r2SCAN with spin–orbit coupling run on beta-MgPd3 (Pm-3m), r2SCAN structure finished: product ρλ of resistivity and mean free path (constant mean free path) = 8.46 ×10⁻¹⁶ Ω m²
r²SCAN run on polar orthorhombic (Pca21) HfO2 with Tm on 12.5% of the cation sites and compensating vacancies on 3.12% of the O sites, stress-free, one quasi-random Hf28Tm4O62 cell (remark: not checked against measurements) finished: mean optical permittivity = 4.57
B3LYP-D4/C-PCM run on third transition state in the aqueous cleavage of the Sn-O bond of Sn(OH)3-OSn(OH)3 (a cluster model of SnO2) by H2O2 (keeping its O-O bond), 3 further explicit waters, etchant at 1 mol/L, a path on which the metal first binds the new group; at this point: Sn-O breaks finished: Sn-O distance (bond to the leaving group) = 3.203 Å, magnitude of the imaginary frequency = 55 cm-1
binary-encounter-Bethe (BEB) theory on Hartree-Fock orbitals with an ωB97M-V threshold run on gaseous MoO2I2, name: diiododioxomolybdenum (remark: not checked against measurements; Hartree-Fock's electronic state may differ from DFT's) finished: total electron-impact ionization cross section at 10 eV = 0.00749 Å², total electron-impact ionization cross section at 12 eV = 0.689 Å², total electron-impact ionization cross section at 15 eV = 2.83 Å², total electron-impact ionization cross section at 20 eV = 6.48 Å², total electron-impact ionization cross section at 30 eV = 11.2 Å², total electron-impact ionization cross section at 50 eV = 14.6 Å²
harmonic transition-state theory on r2SCAN+rVV10//rev-vdW-DF2 run on reaction CH2* + O* → CH* + OH* on the Pt(111) surface (remark: the same calculation in rev-vdW-DF2 missed its lab check on barriers) finished: log10 of the forward rate constant in s⁻¹ (200 °C, per site at unit coverages) = -1.3, log10 of the forward rate constant in s⁻¹ (300 °C, per site at unit coverages) = 1.2, log10 of the forward rate constant in s⁻¹ (400 °C, per site at unit coverages) = 3.0, log10 of the backward rate constant in s⁻¹ (300 °C, per site at unit coverages) = -4.3
BEEF-vdW on rescaled rev-vdW-DF2 geometries run on Ni substituting for one Si atom at a depth of 0.4 Å in Si-terminated NbSi2(10-12), Ni does not stay on-site when relaxed (remark: the same calculation in rev-vdW-DF2 missed its lab check on pure metals) finished: substitution energy (Ni taken from ferromagnetic solid Ni, Si returned to solid Si) = 1.11 eV, segregation energy (from the like site 4.1 Å deep, negative if this site is favored) = -0.20 eV
PBEsol run on Si adatom on a ThSi2-type LaSi2(112) surface whose outermost layer is silicon, non-reconstructed surface, lowest-γ termination (remark: not checked against measurements; this ideal face wouldn't be stable in equilibrium) finished: effective formation energy (against the bulk, stoichiometric crystal at 300 °C) = -0.05 eV
scalar-relativistic r2SCAN run on isolated neutral H–As atom pair, lowest-energy electronic state found finished: highest occupied orbital energy (1.2 Å apart) = -6.25 eV, highest occupied orbital energy (1.3 Å apart) = -6.23 eV
HSE06-D3(BJ)//r2SCAN+rVV10 with a ωB97M-V cluster correction run on α-cristobalite SiO2(101) surface with 4.9 single silanols/nm², etch step (*O)3SiCl + HCl(g) → (*O)2SiCl2 + *OH (HCl breaking the Si-O back bond), 1.63 nm² slab model (remark: r2SCAN+rVV10 missed its lab check on barriers) finished: activation barrier (from the adsorbed state) = 1.76 eV, transition-state energy (relative to the separated reactants) = 1.41 eV, reverse barrier = 0.49 eV
PBEsol run on rutile-structured TiO2 with Ti-site Hf substitution (1 in 8 f.u.), stress-free, space group C2/m, the ideal rutile cell's axes a ≤ b, single domain at 0 K and fixed strain (remark: the same calculation in r2SCAN+rVV10 missed its lab check; undoped rutile TiO2 comes out much too soft) finished: permittivity between fields of ±1 MV/cm (along c) = 251, polarization induced by 1 MV/cm (along c) = 22.13 μC/cm², energy density stored at 1 MV/cm (along c) = 9.90 J/cm³
PBEsol with a finer k-mesh on r2SCAN+rVV10 geometries run on shorted MIM structure with TiN(001) plates and a (001)-oriented P4mm PbTiO3 insulator, 16 cation planes thick, ending in TiO2 below and PbO above, rock-salt TiN strained to fit the film, abrupt single-domain model, polarized toward the top interface (remark: the same calculation in HSE06 missed its lab check; the electrode is strained by up to 8.1%; sensitive to the k-mesh; carriers spilled into the film in r2SCAN+rVV10, so barriers and fields reflect a pinned band edge, not the interface) finished: electron barrier (interface that the polarization points away from) = 0.02 eV, electron barrier (interface that the polarization points toward) = -0.23 eV, hole barrier (interface that the polarization points away from) = 1.66 eV, hole barrier (interface that the polarization points toward) = 1.91 eV
PBE0-D3(BJ) run on gaseous VCl3(OtBu) finished: dipole moment = 4.30 D, HOMO energy = -7.38 eV, calculated HOMO-LUMO gap = 3.60 eV, zero-point energy = 341.6 kJ/mol, standard entropy at 298 K = 487 J/(mol K), harmonic wavenumber of the strongest infrared band = 1007 cm-1